formula & system & theory & remark & interatomic distance between bonded F and Cl atoms [Å] & vertical distance above the highest heavy atom of the adsorbate-free surface [Å] \\
\hline
bare wurtzite ZnO(10-10) & F atom (in ClF2; bonded to Cl) of reacted ClF3 (split into ClF2 (on O and Zn) and F (on Zn)), coverage 0.75 per nm² & r²SCAN+rVV10 & other products may be lower & 1.79 & 1.8 \\